Calculated properties

compound  symmetry  case  functional  remark  result
BaSr  Pm-3m  -  AM05  -  calculated VBM–CBM gap 0.00 eV
LiScSTe  Cc  -  SevenNet-l3i5 (machine-learned potential)  -  arithmetic mean of the Voigt and Reuss shear moduli 9.68 GPa; VRH-averaged elastic modulus E 26.22 GPa; VRH Poisson's ratio 0.354; aggregate compressional wave velocity V<sub>P</sub> 3.721 km s⁻¹; polycrystalline shear wave velocity 1.770 km s⁻¹; Θ<sub>D</sub> (elastic) 194.3 K
BiCLaNi<sub>2</sub>  Cmcm  -  rSCAN  -  average DOS within approximately ±0.2 eV of the Fermi level 0.691 states/eV per atom
NbS<sub>4</sub>Sc  P2/c  -  DD-RSH-CAM  -  calculated VBM–CBM gap 0.87 eV
K<sub>2</sub>PbSb<sub>2</sub>Sn  P3m1  -  DFT (PBEsol)  -  softest optical mode frequency at q = 0 (negative if unstable) 29.31 cm⁻¹
In<sub>6</sub>S<sub>3</sub>Sb<sub>2</sub>Se  Amm2  -  DFT (PBEsol)  -  mean atomic volume 24.3 Å3/atom
HgCdS2  Cm  on the lattice of HgZnS2  DD-RSH-CAM  doubtful: a control may not isolate what it is meant to, or may not be quite as described  calculated VBM–CBM gap 1.88 eV
MoSbAs  Cmc21  -  PET-MAD-S 1.6 (machine-learned potential)  -  mean atomic volume 19.6 Å3/atom
MoN<sub>3</sub>W<sub>2</sub>  R32  -  HSE06 hybrid DFT  -  ΔE<sub>f</sub> -0.11 eV atom⁻¹
AuH<sub>3</sub>Sr  R3m  -  SG4  -  ΔE<sub>f</sub> -0.29 eV atom⁻¹
AsB<sub>2</sub>Ga<sub>2</sub>PSb<sub>2</sub>  C2  -  DFT (PBEsol)  doubtful: the gap is so narrow that the bands may be inverted  CBM effective mass 0.26 mₑ
CdO<sub>4</sub>Zn<sub>3</sub>  Pm-3m  -  DFT (PBEsol)  -  mean atomic volume 10.7 Å3/atom
C<sub>3</sub>Sc<sub>5</sub>Zr  Cm  -  PET-OMat-S (machine-learned potential)  -  arithmetic mean of the Voigt and Reuss shear moduli 45.93 GPa; VRH-averaged elastic modulus E 115.5 GPa; highest Γ-point phonon frequency of the simulation cell 545.1 cm⁻¹; energy relative to the composition-weighted average of Sc<sub>2</sub>C and Zr<sub>2</sub>C in their R-3m forms 6.912 meV/atom; VRH Poisson's ratio 0.257; aggregate compressional wave velocity V<sub>P</sub> 6.180 km s⁻¹
Br<sub>6</sub>KNaPb<sub>2</sub>  R3  +2.4% uniaxial deformation along [1-100], cell otherwise fixed  LC-ωPBE  -  calculated VBM–CBM gap 7.92 eV
Ta2V2CN  Imm2  -  r²SCAN+SOC  -  average DOS within approximately ±0.2 eV of the Fermi level 0.780 states/eV per atom
TiNi5Sb  P4/mmm  on the lattice of TiPd5Sb  HSE06 hybrid DFT  -  calculated VBM–CBM gap 0.00 eV
SiI4  I-42m  -  DD-RSH-CAM  -  calculated VBM–CBM gap 4.91 eV
Al<sub>3</sub>As<sub>5</sub>Ga<sub>2</sub>  Cm  -  r2SCAN meta-GGA  without LO-TO splitting  maximum zone-center phonon frequency (no LO-TO splitting) 372 cm⁻¹
Li5AgCu4  Cmmm  -2.25% uniaxial strain along [100]  HSE06 hybrid DFT  -  calculated VBM–CBM gap 0.00 eV
Ge<sub>2</sub>MoSi<sub>2</sub>V<sub>3</sub>  Pmm2  in the unit cell of Ti<sub>3</sub>MoSi<sub>2</sub>Ge<sub>2</sub>  SCAN+rVV10  -  calculated VBM–CBM gap 0.00 eV
NiO<sub>6</sub>SrTe  P312  (0001) plane strained biaxially by +1.2%  DFT (PBEsol)  doubtful  static dielectric constant 11.1
Al<sub>3</sub>Mo<sub>2</sub>  P4/m  -  HSE06 hybrid DFT  -  softest optical mode frequency at q = 0 (negative if unstable) 137.6 cm⁻¹
HgOScSe  C2/m  -  HSE06 hybrid DFT  -  calculated min. direct gap 2.031 eV
TiGeO4  P-421m  -  PET-OMAD-S (machine-learned potential)  -  mean atomic volume 9.9 Å3/atom
Ca<sub>3</sub>SSe<sub>2</sub>  P-3m1  -  DFT (PBEsol)  -  long-wavelength refractive index n<sub>∞</sub> averaged over polarisation directions 2.377; double refraction (n<sub>e</sub> − n<sub>o</sub>) -0.005
Pb<sub>2</sub>Si<sub>3</sub>  R-3m  -  BEEF-vdW  -  ΔE<sub>f</sub> 0.45 eV atom⁻¹
CdCl<sub>6</sub>KSb  P312  -  HSE06 hybrid DFT  -  mean atomic volume 31.8 Å3/atom
H<sub>6</sub>InY  R-3m  -  r2SCAN meta-GGA  -  mean atomic volume 9.7 Å3/atom
AsMgPPb  I2<sub>1</sub>2<sub>1</sub>2<sub>1</sub>  -  HSE06 hybrid DFT  -  calculated VBM–CBM gap 0.76 eV
AgLiSe  F-43m  -  rSCAN  -  ΔE<sub>f</sub> -0.74 eV atom⁻¹
AlAsSeZn  R3m  (0001) plane strained biaxially by -1.5%  r2SCAN meta-GGA  -  strain perpendicular to the (0001) plane 0.834 %
C<sub>6</sub>Ge<sub>3</sub>Sn  I-4m2  -  r2SCAN meta-GGA  -  mean atomic volume 11.5 Å3/atom